DFT results

1. HfNbC<sub>2</sub> (P4/mmm): WC density of states within about 0.2 eV of the Fermi level 0.298 states/eV per atom, mean Fermi velocity 7.073 10⁵ m/s
2. MnZnPd<sub>2</sub> (Pmmm), on the lattice of MnCoPd2: PBE density of states within about 0.2 eV of the Fermi level 0.325 states/eV per atom, mean Fermi velocity 6.983 10⁵ m/s, spin polarisation near the Fermi level -14.96 %, largest spin moment on one atom 3.817 μB
3. Fe2CTe (Pmc21): PBE density of states within about 0.2 eV of the Fermi level 0.800 states/eV per atom, spin polarisation near the Fermi level -49.51 %, largest spin moment on one atom 0.691 μB
4. OsTcO<sub>6</sub> (P4/mmm), at 16 GPa: RPBE density of states within about 0.2 eV of the Fermi level 0.280 states/eV per atom
5. zinc-blende niobium(III) nitride: PBE density of states within about 0.2 eV of the Fermi level 0.684 states/eV per atom
6. Ta<sub>2</sub>HfSi<sub>6</sub> (C222), on the lattice of Ta2VSi6: PBEsol density of states within about 0.2 eV of the Fermi level 0.199 states/eV per atom
7. W<sub>2</sub>O<sub>3</sub>Se<sub>3</sub> (Cmmm): PBEsol density of states within about 0.2 eV of the Fermi level 0.328 states/eV per atom
8. ordered Ta<sub>0.5</sub>Nb<sub>0.5</sub>C (R-3m): MS2 density of states within about 0.2 eV of the Fermi level 0.341 states/eV per atom, mean Fermi velocity 7.576 10⁵ m/s
9. ZrSiSe<sub>4</sub> (Cmmm): LDA density of states within about 0.2 eV of the Fermi level 0.178 states/eV per atom
10. Pt<sub>3</sub>Zn<sub>3</sub>TlSn (Amm2): PBE density of states within about 0.2 eV of the Fermi level 0.282 states/eV per atom
11. CoAgAl<sub>2</sub> (P4/mmm), on the lattice of CoCuAl2: LDA density of states within about 0.2 eV of the Fermi level 0.510 states/eV per atom, mean Fermi velocity 4.771 10⁵ m/s, spin polarisation near the Fermi level -11.03 %, largest spin moment on one atom 0.200 μB
12. Zr<sub>2</sub>Cr<sub>2</sub>WRe (C2/m): WC density of states within about 0.2 eV of the Fermi level 0.597 states/eV per atom
13. LaNiGa2 (Cmmm): LDA (VWN) density of states within about 0.2 eV of the Fermi level 0.738 states/eV per atom
14. CoPdNi (P3m1): r2SCAN density of states within about 0.2 eV of the Fermi level 1.066 states/eV per atom, mean Fermi velocity 3.338 10⁵ m/s, spin polarisation near the Fermi level -72.28 %, largest spin moment on one atom 2.078 μB
15. Ni<sub>3</sub>Sb (P6<sub>3</sub>/mmc): LAK density of states within about 0.2 eV of the Fermi level 0.780 states/eV per atom
16. ordered Zr<sub>0.25</sub>Ti<sub>0.75</sub>Si<sub>0.75</sub>Ge<sub>0.25</sub> (Pm): PBEsol density of states within about 0.2 eV of the Fermi level 0.362 states/eV per atom
17. CdMg<sub>2</sub>Bi<sub>2</sub> (P-3m1): WC density of states within about 0.2 eV of the Fermi level 0.295 states/eV per atom
18. InGa<sub>2</sub>As<sub>2</sub>Sb (P3m1): LDA (remark: doubtful) density of states within about 0.2 eV of the Fermi level 0.030 states/eV per atom
19. HfNbB<sub>2</sub> (Pmn2<sub>1</sub>): PBE density of states within about 0.2 eV of the Fermi level 0.341 states/eV per atom
20. Si<sub>3</sub>Ge<sub>2</sub>Sn (P3m1), -1.2% biaxial strain in the (10-10) plane: PBEsol density of states within about 0.2 eV of the Fermi level 0.100 states/eV per atom, energy relative to the unstrained cell 3.057 meV/atom, mean in-plane stress, positive in tension -1.745 GPa
21. Li<sub>3</sub>Ag (Fm-3m): r2SCAN+D3(BJ) density of states within about 0.2 eV of the Fermi level 0.340 states/eV per atom, mean Fermi velocity 8.201 10⁵ m/s, shear modulus (Hill average) 8.14 GPa, Young's modulus (Hill average) 22.30 GPa, elastic constant C11 30.21 GPa, elastic constant C12 27.55 GPa
22. L12 Pd<sub>3</sub>Au: RPBE density of states within about 0.2 eV of the Fermi level 1.316 states/eV per atom
23. yttrium monochloride, two-dimensional crystal: PBEsol density of states within about 0.2 eV of the Fermi level 1.565 states/eV per atom
24. Li<sub>2</sub>AuSn (F-43m): PBE density of states within about 0.2 eV of the Fermi level 0.250 states/eV per atom, mean Fermi velocity 10.55 10⁵ m/s